Simulation summary

loss of one O atom from adsorbed CF₂C(O)CHC(CF₃)O to the surface, forming CF₃CCHC(CF₂)O* and O*, on Al-terminated CuAl₂(001) (θ phase) by rev-vdW-DF2 (remark: not checked against measurements) => reaction energy (each species adsorbed separately) -1.47 eV
the reaction N(CH3)3* + O* → CH3N(CH2)CH3* + OH* on Mo(110) by optB88-vdW//rev-vdW-DF2 (remark: not checked against measurements) => reaction energy (each species adsorbed separately) 0.49 eV
the reaction cyclo[CCHCH(O)CH2CH2CH]* + O* → cyclo[CCCH2CH2CH(O)CH]* + OH* on Ru(0001) by RPBE//rev-vdW-DF2 (remark: not checked against measurements) => reaction energy (each species adsorbed separately) 0.60 eV
otherwise clean Si(001)-2×1, with its top layer of Ge, reaction GaCH3* → Ga* + CH3* (decomposition of an adsorbed fragment; the group's CH3 moves to a surface Ge atom that is two bonds from its site) bridging the two atoms of one dimer (Ge and Ge), 2.36 nm² cell by rev-vdW-DF2//r2SCAN+rVV10 (remark: not checked against measurements; the initial surface has a lower form; the surface rearranged as it relaxed) => reaction energy -0.97 eV